Within r2SCAN, Zr₂VO₉P (Aem2) is found to have a crystallographic density D_x of 3.73 g/cm³, a ΔE vs. competing phases of 8 meV/atom and a cohesive energy of 6.54 eV atom⁻¹. Within r2SCAN, from the Fermi surface, ZrIrSi (Pnma) is found to have a mean plasma frequency of 2.90 eV. Within r2SCAN+rVV10, ZnMg₂BN₃ (Pmmm) is found to have a formation energy of -0.7 eV atom⁻¹. GaAsO₄ (P4̄3n) (gap: G0W0) was studied in the Bethe-Salpeter equation (on r2SCAN's bands), where its lowest singlet exciton binding energy from the Bethe–Salpeter equation equals 1.522 eV, its energy of the first bright exciton relative to the lowest singlet exciton equals 652 meV, its energy of the first non-dark singlet exciton relative to the lowest singlet equals 4 meV, its total oscillator strength of the lowest bright exciton equals 2.88 per nm³, its f_osc (first bright exciton, optimal polarization) equals 2.9 per nm³ and its exciton singlet–triplet splitting equals 423.3 meV.